Simulation summary

monoclinic ScAl7N8 (Cm); DFT (r2SCAN); magnetic moment per atom: 0.00 μ_B/atom
cubic Ba2MgPd6 (Fm-3m); DFT (r2SCAN); magnetic moment per atom: 0.00 μ_B/atom